compound & symmetry & functional & calculated band gap E_g [eV] & lab value \\
\hline
B₂O₃ & #9 & r2SCAN & 8.55 & B2O3 (phase not stated): band gap 9.0 eV \\
Sr3CaMnO5 & C2/m & r2SCAN+U & 2.98 & - \\